Simulation summary

compound  space group  case  functional  tensile surface stress averaged over directions [N/m]
Ca3Sr2Sb4  P21/c  (010)-oriented surface, Sr termination above Ca  r2SCAN+rVV10  -0.2
PrCrB4  Pbam  (010) surface, ending in 2 B over Pr  DFT (r2SCAN)  0.9
Ga2Pd2La  P4/nmm  (112)-oriented surface, PdGa termination above La2Pd2Ga2  DFT (r2SCAN)  0.7
CuPtLa2  Pmc21  (010)-oriented surface, LaCu termination above LaPt  DFT (r2SCAN)  0.4
tetragonal Ni2BaAs2  I4/mmm  (103)-oriented surface, Ni termination above As  DFT (r2SCAN)  0.2
MgTiIrAl  F-43m  (110) surface, ending in MgTiIrAl over MgTiIrAl  DFT (r2SCAN)  2.4
CuMn2Ti3  P4/mmm  (101)-oriented surface, TiMn termination above TiCu  DFT (r2SCAN)  1.5
GaY3C  Pm-3m  (110)-oriented surface, a half-occupied layer of Y termination above YGaC  DFT (r2SCAN)  1.7